r2SCAN + SOC gives NaSr2YF8 (I-4m2) a spin splitting of the valence band of 0.00 meV and a conduction band spin-splitting energy of 0.00 meV. r2SCAN + SOC gives YZrSbO6 (P-31c) a spin splitting of the valence band of 0.00 meV, a VB spin-splitting coefficient α of 0.00 eV Å, a conduction band spin-splitting energy of 0.00 meV and a conduction-band spin-splitting coefficient α of 0.00 eV Å. r2SCAN + SOC gives K₄Zn₂SnSi (Amm2, No. 38) a spin splitting of the valence band of 8 meV, a VB spin-splitting coefficient α of 0.16 eV Å and a conduction band spin-splitting energy of 0.00 meV. r2SCAN + SOC predicts that NaCuHfSe₃ (Pnma, No. 62) has a spin splitting of the valence band of 0.00 meV, a VB spin-splitting coefficient α of 0.00 eV Å, a conduction band spin-splitting energy of 0.00 meV and a conduction-band spin-splitting coefficient α of 0.00 eV Å. r2SCAN + SOC predicts that LaPI (C2/m, No. 12) has a spin splitting of the valence band of 0.00 meV, a VB spin-splitting coefficient α of 0.00 eV Å, a conduction band spin-splitting energy of 0.00 meV and a conduction-band spin-splitting coefficient α of 0.00 eV Å. r2SCAN + SOC predicts that LiScGeO₄ (Pnma, No. 62) has a spin splitting of the valence band of 0.00 meV, a VB spin-splitting coefficient α of 0.00 eV Å, a conduction band spin-splitting energy of 0.00 meV and a conduction-band spin-splitting coefficient α of 0.00 eV Å. r2SCAN + SOC predicts that C₁₀H₁₈BaN₂O₁₈ (C2/m, No. 12) has a spin splitting of the valence band of 0.00 meV, a VB spin-splitting coefficient α of 0.00 eV Å, a conduction band spin-splitting energy of 0.00 meV and a conduction-band spin-splitting coefficient α of 0.00 eV Å. r2SCAN + SOC gives C12H8CdN8S2 (P-1) a spin splitting of the valence band of 0.00 meV, a VB spin-splitting coefficient α of 0.00 eV Å, a conduction band spin-splitting energy of 0.00 meV and a conduction-band spin-splitting coefficient α of 0.00 eV Å. r2SCAN + SOC predicts that FrK₅Br₆ (C2/m, No. 12) has a spin splitting of the valence band of 0.00 meV, a VB spin-splitting coefficient α of 0.00 eV Å, a conduction band spin-splitting energy of 0.00 meV and a conduction-band spin-splitting coefficient α of 0.00 eV Å. r2SCAN + SOC predicts that Au2ZrTe3 (C2/m) has a spin splitting of the valence band of 0.00 meV, a VB spin-splitting coefficient α of 0.00 eV Å, a conduction band spin-splitting energy of 0.00 meV and a conduction-band spin-splitting coefficient α of 0.00 eV Å. r2SCAN + SOC gives CsPtAtO6 (P312) a spin splitting of the valence band of 140 meV and a conduction band spin-splitting energy of 260 meV. r2SCAN + SOC predicts that BiRhO₃ (Cmcm, No. 63) has a spin splitting of the valence band of 0.00 meV, a VB spin-splitting coefficient α of 0.00 eV Å, a conduction band spin-splitting energy of 0.00 meV and a conduction-band spin-splitting coefficient α of 0.00 eV Å. r2SCAN + SOC predicts that K6IBr3Cl2 (C2/m) has a spin splitting of the valence band of 0.00 meV, a VB spin-splitting coefficient α of 0.00 eV Å, a conduction band spin-splitting energy of 0.00 meV and a conduction-band spin-splitting coefficient α of 0.00 eV Å. r2SCAN + SOC predicts that Cs₃Na(CO₃)₂ (P3̄m1, No. 164) has a spin splitting of the valence band of 0.00 meV, a VB spin-splitting coefficient α of 0.00 eV Å, a conduction band spin-splitting energy of 0.00 meV and a conduction-band spin-splitting coefficient α of 0.00 eV Å. r2SCAN + SOC predicts that HgScCl3 (R-3) has a spin splitting of the valence band of 0.00 meV, a VB spin-splitting coefficient α of 0.00 eV Å, a conduction band spin-splitting energy of 0.00 meV and a conduction-band spin-splitting coefficient α of 0.00 eV Å. r2SCAN + SOC predicts that SrCaZnSbAs (Cmc2₁, No. 36) has a spin splitting of the valence band of 17 meV, a VB spin-splitting coefficient α of 0.85 eV Å and a conduction band spin-splitting energy of 3 meV. r2SCAN + SOC gives Ca₄BiAsBr₂ (P2/m, No. 10) a spin splitting of the valence band of 0.00 meV, a VB spin-splitting coefficient α of 0.00 eV Å, a conduction band spin-splitting energy of 0.00 meV and a conduction-band spin-splitting coefficient α of 0.00 eV Å. r2SCAN + SOC gives Zn₂Mo₃O₈ (P6₃mc, No. 186) a spin splitting of the valence band of 6 meV and a conduction band spin-splitting energy of 3 meV. r2SCAN + SOC gives TiIrCuSn (F4̄3m, No. 216) a spin splitting of the valence band of 0.00 meV, a conduction band spin-splitting energy of 27 meV and a conduction-band spin-splitting coefficient α of 0.16 eV Å. r2SCAN + SOC gives K₂Se₅ (C2/m, No. 12) a spin splitting of the valence band of 0.00 meV, a VB spin-splitting coefficient α of 0.00 eV Å, a conduction band spin-splitting energy of 0.00 meV and a conduction-band spin-splitting coefficient α of 0.00 eV Å. r2SCAN + SOC gives Ta₂RuPdSn₂ (I4̄2d, No. 122) a spin splitting of the valence band of 71 meV, a VB spin-splitting coefficient α of 0.18 eV Å and a conduction band spin-splitting energy of 8 meV. r2SCAN + SOC predicts that PbIF (P4/nmm, No. 129) has a spin splitting of the valence band of 0.00 meV, a VB spin-splitting coefficient α of 0.00 eV Å, a conduction band spin-splitting energy of 0.00 meV and a conduction-band spin-splitting coefficient α of 0.00 eV Å. r2SCAN + SOC gives C₂₄H₂₈B₂CaN₁₆O₂ (P1̄, No. 2) a spin splitting of the valence band of 0.00 meV, a VB spin-splitting coefficient α of 0.00 eV Å, a conduction band spin-splitting energy of 0.00 meV and a conduction-band spin-splitting coefficient α of 0.00 eV Å. r2SCAN + SOC predicts that CsCu₃O₂ (P3̄m1, No. 164) has a spin splitting of the valence band of 0.00 meV, a VB spin-splitting coefficient α of 0.00 eV Å, a conduction band spin-splitting energy of 0.00 meV and a conduction-band spin-splitting coefficient α of 0.00 eV Å.